HSE06 hybrid DFT predicts that NaSn<sub>2</sub>N<sub>3</sub> (Cmc2<sub>1</sub>) has a calculated bandgap energy of 1.9 eV.

r2SCAN+rVV10 predicts that CsIn<sub>4</sub>AlTe<sub>8</sub> (C2/m) has a calculated bandgap energy of 0.7 eV.